Computed values

## LaTaO4 (space group P-4m2)
rSCAN results
hole conductivity effective mass (directional harmonic mean): 2.881 m0

## cubic calcium zirconium oxide, at 1.5 gigapascals
RPBE results
remark: doubtful
hole conductivity effective mass (directional harmonic mean): 1.309 m0

## Ga3P2As (space group Imm2), uniaxial strain ε = -2.4% along [001]
GGA-PBE results
hole conductivity effective mass (directional harmonic mean): 0.151 m0
energy difference ΔE with respect to the unstrained lattice: 3.476 meV per atom
applied uniaxial stress (σ > 0 for tension): -2.023 GPa

## InGaAl2Se6 (space group Pm), strained +3% in shear between [001] and [010]
GGA-PBEsol results
hole conductivity effective mass (directional harmonic mean): 0.736 m0
energy difference ΔE with respect to the unstrained lattice: 0.168 meV per atom
shear stress component: 0.066 GPa